Calculated properties

## titanium nickel platinum germanide Ti4NiPt3Ge4 (P-43m)
r2SCAN+rVV10 results
energy of mixing from TiPtGe and TiNiGe in the F-43m structure: 14.65 meV/atom